Within PBEsol, WCr2B3 (#38) is found to have a maximum first-shell B–neighbour separation r_max of 1.833 Å.